Simulation summary

hexagonal Pt<sub>5</sub>Pr (space group P6/mmm) was studied in r2SCAN, where its n(Pr 5d) per atom summed over filled states equals 2.0, its DOS-weighted average of E − E<sub>F</sub> over occupied Pr 5d states equals -3.32 eV, its n(Pt 5d) per atom summed over filled states equals 8.9 and its DOS-weighted average of E − E<sub>F</sub> over occupied Pt 5d states equals -3.38 eV. orthorhombic Au<sub>4</sub>BaSi (space group Cmcm) was studied in r2SCAN, where its n(Ba 5p) per atom summed over filled states equals 6.0, its DOS-weighted average of E − E<sub>F</sub> over occupied Ba 5p states equals -13.57 eV, its n(Au 5d) per atom summed over filled states equals 9.7, its DOS-weighted average of E − E<sub>F</sub> over occupied Au 5d states equals -4.67 eV, its n(Si 3p) per atom summed over filled states equals 3.2 and its DOS-weighted average of E − E<sub>F</sub> over occupied Si 3p states equals -3.82 eV. Within r2SCAN, tetragonal ZnRuNiNb (space group I-4m2) is found to have a n(Nb 4d) per atom summed over filled states of 4.4, a DOS-weighted average of E − E<sub>F</sub> over occupied Nb 4d states of -2.94 eV, a n(Ni 3d) per atom summed over filled states of 8.8, a DOS-weighted average of E − E<sub>F</sub> over occupied Ni 3d states of -2.21 eV, a n(Ru 4d) per atom summed over filled states of 7.5 and a DOS-weighted average of E − E<sub>F</sub> over occupied Ru 4d states of -2.54 eV. CsTlHfBr6 (space group P-31c) was studied in r2SCAN+rVV10, where its n(Cs 5p) per atom summed over filled states equals 6.0, its barycentre of the filled part of the Cs 5p band referenced to the valence band edge E<sub>v</sub> equals -6.75 eV, its n(Tl 6s) per atom summed over filled states equals 2.0, its barycentre of the filled part of the Tl 6s band referenced to the valence band edge E<sub>v</sub> equals -3.08 eV, its n(Tl 6p) per atom summed over filled states equals 0.7 and its n(Hf 5d) per atom summed over filled states equals 2.5. orthorhombic Al<sub>2</sub>GaRh<sub>2</sub>FeHf<sub>3</sub> (space group Imm2) was studied in r2SCAN, where its n(Ga 4s) per atom summed over filled states equals 1.1, its DOS-weighted average of E − E<sub>F</sub> over occupied Ga 4s states equals -6.96 eV, its n(Ga 4p) per atom summed over filled states equals 2.4, its DOS-weighted average of E − E<sub>F</sub> over occupied Ga 4p states equals -3.02 eV, its n(Al 3p) per atom summed over filled states equals 2.3 and its DOS-weighted average of E − E<sub>F</sub> over occupied Al 3p states equals -3.01 eV. Ca3AuSb2 (space group Pnma) was studied in r2SCAN+rVV10, where its n(Au 5d) per atom summed over filled states equals 9.8, its DOS-weighted average of E − E<sub>F</sub> over occupied Au 5d states equals -5.50 eV, its n(Sb 5s) per atom summed over filled states equals 1.8, its DOS-weighted average of E − E<sub>F</sub> over occupied Sb 5s states equals -9.85 eV, its n(Sb 5p) per atom summed over filled states equals 4.7 and its DOS-weighted average of E − E<sub>F</sub> over occupied Sb 5p states equals -2.78 eV. Within r2SCAN, rhombohedral PtMgLa<sub>2</sub>O<sub>6</sub> (space group R-3) is found to have a n(La 5d) per atom summed over filled states of 1.2, a barycentre of the filled part of the La 5d band referenced to the valence band edge E<sub>v</sub> of -3.33 eV, a n(La 4f) per atom summed over filled states of 0.2, a barycentre of the filled part of the La 4f band referenced to the valence band edge E<sub>v</sub> of -2.44 eV, a n(Pt 5d) per atom summed over filled states of 7.6 and a barycentre of the filled part of the Pt 5d band referenced to the valence band edge E<sub>v</sub> of -3.77 eV. hexagonal ordered W<sub>0.5</sub>Mo<sub>0.5</sub>S<sub>2</sub> (space group P-6m2) was studied in r2SCAN+rVV10, where its n(W 5d) per atom summed over filled states equals 4.9, its n(Mo 4d) per atom summed over filled states equals 5.1, its barycentre of the filled part of the Mo 4d band referenced to the valence band edge E<sub>v</sub> equals -3.78 eV, its n(S 3p) per atom summed over filled states equals 4.3 and its barycentre of the filled part of the S 3p band referenced to the valence band edge E<sub>v</sub> equals -4.09 eV. Within r2SCAN, tetragonal Pd<sub>9</sub>Fe<sub>2</sub>Te (space group P4/mmm) is found to have a n(Fe 3d) per atom summed over filled states of 6.3, a DOS-weighted average of E − E<sub>F</sub> over occupied Fe 3d states of -4.17 eV, a n(Pd 4d) per atom summed over filled states of 9.3, a DOS-weighted average of E − E<sub>F</sub> over occupied Pd 4d states of -2.87 eV, a n(Te 5s) per atom summed over filled states of 1.8 and a DOS-weighted average of E − E<sub>F</sub> over occupied Te 5s states of -12.36 eV. Within r2SCAN+rVV10, C6H16Cl2GeN8 (space group C2/c) is found to have a n(N 2p) per atom summed over filled states of 3.2, a barycentre of the filled part of the N 2p band referenced to the valence band edge E<sub>v</sub> of -4.41 eV, a n(H 1s) per atom summed over filled states of 0.7, a barycentre of the filled part of the H 1s band referenced to the valence band edge E<sub>v</sub> of -5.05 eV, a n(Cl 3p) per atom summed over filled states of 5.5 and a barycentre of the filled part of the Cl 3p band referenced to the valence band edge E<sub>v</sub> of -1.52 eV. orthorhombic FeYb<sub>2</sub>SbO<sub>7</sub> (space group Imma) was studied in r2SCAN+U, where its n(Yb 5d) per atom summed over filled states equals 1.1, its barycentre of the filled part of the Yb 5d band referenced to the valence band edge E<sub>v</sub> equals -3.70 eV, its n(Yb 4f) per atom summed over filled states equals 13.1, its barycentre of the filled part of the Yb 4f band referenced to the valence band edge E<sub>v</sub> equals -1.87 eV, its n(Fe 3d) per atom summed over filled states equals 5.6 and its barycentre of the filled part of the Fe 3d band referenced to the valence band edge E<sub>v</sub> equals -5.81 eV. Within r2SCAN, Ti2V4Al3N3 (space group C2/c) is found to have a n(Ti 3d) per atom summed over filled states of 2.8, a DOS-weighted average of E − E<sub>F</sub> over occupied Ti 3d states of -2.75 eV, a n(V 3d) per atom summed over filled states of 3.8, a DOS-weighted average of E − E<sub>F</sub> over occupied V 3d states of -2.45 eV, a n(Al 3p) per atom summed over filled states of 2.3 and a DOS-weighted average of E − E<sub>F</sub> over occupied Al 3p states of -3.47 eV. monoclinic ScLa<sub>2</sub>K<sub>3</sub>Se<sub>6</sub> (space group C2/m) was studied in r2SCAN+rVV10, where its n(Se 4p) per atom summed over filled states equals 4.9 and its barycentre of the filled part of the Se 4p band referenced to the valence band edge E<sub>v</sub> equals -1.30 eV. triclinic C<sub>8</sub>H<sub>10</sub>F<sub>3</sub>N<sub>3</sub>O<sub>3</sub> (space group P-1) was studied in r2SCAN+rVV10, where its n(N 2p) per atom summed over filled states equals 3.9, its barycentre of the filled part of the N 2p band referenced to the valence band edge E<sub>v</sub> equals -5.18 eV, its n(F 2p) per atom summed over filled states equals 5.1 and its barycentre of the filled part of the F 2p band referenced to the valence band edge E<sub>v</sub> equals -5.83 eV. orthorhombic Sc<sub>2</sub>CoIO<sub>8</sub> (space group Cmmm) was studied in r2SCAN, where its n(O 2p) per atom summed over filled states equals 5.0 and its barycentre of the filled part of the O 2p band referenced to the valence band edge E<sub>v</sub> equals -2.78 eV. monoclinic FeUAs (space group C2/m) was studied in r2SCAN, where its n(U 6d) per atom summed over filled states equals 2.8, its n(U 5f) per atom summed over filled states equals 3.0, its DOS-weighted average of E − E<sub>F</sub> over occupied U 5f states equals -1.39 eV, its n(Fe 3d) per atom summed over filled states equals 6.9, its DOS-weighted average of E − E<sub>F</sub> over occupied Fe 3d states equals -2.30 eV and its n(As 4s) per atom summed over filled states equals 1.4. Within r2SCAN, Pt4GaAl3 (space group R3) is found to have a n(Al 3p) per atom summed over filled states of 2.2 and a DOS-weighted average of E − E<sub>F</sub> over occupied Al 3p states of -4.65 eV. SrNiPdBi2 (space group P21/m) was studied in r2SCAN, where its n(Ni 3d) per atom summed over filled states equals 9.0, its DOS-weighted average of E − E<sub>F</sub> over occupied Ni 3d states equals -1.62 eV, its n(Pd 4d) per atom summed over filled states equals 9.5, its DOS-weighted average of E − E<sub>F</sub> over occupied Pd 4d states equals -2.83 eV, its n(Bi 6s) per atom summed over filled states equals 1.8 and its DOS-weighted average of E − E<sub>F</sub> over occupied Bi 6s states equals -11.25 eV. Ba2ScHfS6 (space group Fm-3m) was studied in r2SCAN+rVV10, where its n(Ba 5p) per atom summed over filled states equals 6.0, its DOS-weighted average of E − E<sub>F</sub> over occupied Ba 5p states equals -12.49 eV, its n(Sc 3d) per atom summed over filled states equals 1.8, its n(Hf 5d) per atom summed over filled states equals 2.8, its n(S 3p) per atom summed over filled states equals 4.9 and its DOS-weighted average of E − E<sub>F</sub> over occupied S 3p states equals -2.01 eV. monoclinic Ac<sub>5</sub>O<sub>10</sub>Se<sub>2</sub>Cl<sub>3</sub> (space group C2/m) was studied in r2SCAN, where its n(Cl 3p) per atom summed over filled states equals 5.5, its barycentre of the filled part of the Cl 3p band referenced to the valence band edge E<sub>v</sub> equals -1.72 eV, its n(O 2p) per atom summed over filled states equals 4.7 and its barycentre of the filled part of the O 2p band referenced to the valence band edge E<sub>v</sub> equals -2.18 eV. Within r2SCAN, Sr2Pd4Sb3 (space group Cmce) is found to have a n(Pd 4d) per atom summed over filled states of 9.5, a DOS-weighted average of E − E<sub>F</sub> over occupied Pd 4d states of -3.14 eV, a n(Sb 5s) per atom summed over filled states of 1.7, a DOS-weighted average of E − E<sub>F</sub> over occupied Sb 5s states of -9.71 eV, a n(Sb 5p) per atom summed over filled states of 3.7 and a DOS-weighted average of E − E<sub>F</sub> over occupied Sb 5p states of -3.41 eV. α-NbO<sub>2</sub> (space group I4<sub>1</sub>/a) was studied in r2SCAN, where its n(Nb 4d) per atom summed over filled states equals 2.8, its barycentre of the filled part of the Nb 4d band referenced to the valence band edge E<sub>v</sub> equals -4.47 eV, its n(O 2p) per atom summed over filled states equals 4.9 and its barycentre of the filled part of the O 2p band referenced to the valence band edge E<sub>v</sub> equals -5.02 eV. Within r2SCAN+rVV10, monoclinic C₉H₄N₃OSTl (space group #14) is found to have a n(Tl 6s) per atom summed over filled states of 1.9, a barycentre of the filled part of the Tl 6s band referenced to the valence band edge E<sub>v</sub> of -3.12 eV, a n(Tl 6p) per atom summed over filled states of 0.5, a barycentre of the filled part of the Tl 6p band referenced to the valence band edge E<sub>v</sub> of -3.57 eV, a n(C 2p) per atom summed over filled states of 2.6 and a barycentre of the filled part of the C 2p band referenced to the valence band edge E<sub>v</sub> of -5.24 eV. Mg3Rh3Ga2B (space group P-62m) was studied in r2SCAN, where its n(B 2p) per atom summed over filled states equals 2.6 and its DOS-weighted average of E − E<sub>F</sub> over occupied B 2p states equals -4.19 eV.